BaCa2Zn2Si2 (space group R-3m) was studied in r²SCAN, where its DOS at the Fermi level equals 0.38 per eV per atom.

Within r²SCAN, LaYGe3 (space group Cmcm) is found to have a R at λ = 450 nm of 47 %, a R at λ = 550 nm of 48 %, a R at λ = 633 nm of 52 % and a R at λ = 650 nm of 53 %.